Calculations on Co1 Cu1 Mo1 [P2₁/m] with HSE06 hybrid DFT yield a calculated band gap of 0.00 eV.

With HSE12s, we obtain for Na2Te5 [C2/m] a calculated band gap of 0.45 eV.

With HSE06+D3, we obtain for montroydite (HgO) [Pnma] a calculated band gap of 2.59 eV. Experimentally, HgO (Pnma) has a band gap of 1.9 eV (montroydite).

With HSE06 hybrid DFT, we obtain for La6SnPb2 [Amm2] a calculated band gap of 0.00 eV.

Calculations on Ca1 Fe4 Ge4 La1 [P4/mmm] (on the lattice of CaLaRu4Ge4) with DFT (PBEsol) yield a calculated band gap of 0.00 eV.

Calculations on B6P5As [Cm] (+3.38% shear strain between [001] and [010]) with GW (G0W0@HSE06) yield a calculated band gap of 1.73 eV.

With r2SCAN meta-GGA, we obtain for Au6 Pd1 Sn1 [I4/mmm] (on the lattice of PdAu6Ga) a calculated band gap of 0.00 eV.

Calculations on Ge3 Pb1 Se2 Te2 [Fmm2] with SCAN yield a calculated band gap of 0.33 eV.